Task: estimate the PET-MAD-S 1.6 (machine-learned potential) result for Zn4SnGe3N8 (P1).
Answer: compression modulus 170 GPa

Task: estimate the PBEsol result for MgLuPt2Al2 (P-3m1, no. 164).
Answer: compression modulus 117 GPa